First-principles data

| Formula | Space group | System | Method | Remark | Substitution energy [eV] |
|---|---|---|---|---|---|
| AsPt₃Y | I4mm, No. 107 | Pt-site Au (Au_Pt) (8-fold site), 1 in 15 | N12 | doubtful: it includes the strain energy of another functional's geometry | 0.98 |
| Ruddlesden–Popper O₇Sr₃V₂ | - | O-site As (As_O) (site 2 of 3), 1 in 28 | GGA-PBEsol | doubtful | 6.23 |
| wurtzite-stannite CdCu₂Se₄Si | - | Cd-site Nb (Nb_Cd), 1 in 4 | GGA-PBEsol | - | 2.12 |
| BiNi₆Sn₇ | Pm, No. 6 | Sn-site Pb (Pb_Sn) (site 5 of 7), 1 in 14 | r2SCAN+SOC | - | 0.56 |
| Cr₄VW₃ | P4/mmm, No. 123 | vanadium-site Ti (Ti_V), 1 in 4 | r²SCAN | - | 0.16 |
| AsBi₃Sc₈Te₄ | R3̄m, No. 166 | Te-site Cl (Cl_Te) (site 1 of 2), 1 in 8 | r2SCAN+SOC | doubtful: it includes the strain energy of another functional's geometry | -0.09 |
| L12 AgPt₃ | Pm3̄m, No. 221 | Pt-site Nb (Nb_Pt), 1 in 24 | r2SCAN+SOC | - | -2.03 |
| BiLaNi | P6₃/mmc, No. 194 | Bi-site In (In_Bi), 1 in 12 | mBEEF | doubtful: it includes the strain energy of another functional's geometry | 1.07 |
| CHo₂N₂O₂ | P3̄m1, No. 164 | Ho-site Lu (Lu_Ho), 1 in 8 | GGA-PBEsol | - | -0.45 |
| MgGa2SiN4 | I-42m | Ge substituting for Ga, 1 in 10 | HSE | - | 3.04 |
| Cd3SnTe4 | I-42m | Sb substituting for Sn, 1 in 4 | HSE | doubtful: it includes the strain energy of another functional's geometry | 1.54 |
| GaMn₂Zn | P4/mmm, No. 123 | Ga-site Al (Al_Ga), 1 in 8 | r²SCAN | - | -0.09 |